formula	system	functional	remark	infrared intensity (per cell, field normal to the surface) [km/mol]
α-cristobalite SiO2(101) slab bearing 4.9 single silanols (≡Si-OH) per square nanometer of surface	band of the antisymmetric Si-O stretch of O bonded to two Si (2 modes per cell) at the reacting site after the step O-H* + SiPh(OMe)3 → O-SiPh(OMe)2* + MeOH, 1.6 nm² surface cell	r2SCAN+rVV10	not checked against measurements; the product may have lower forms	290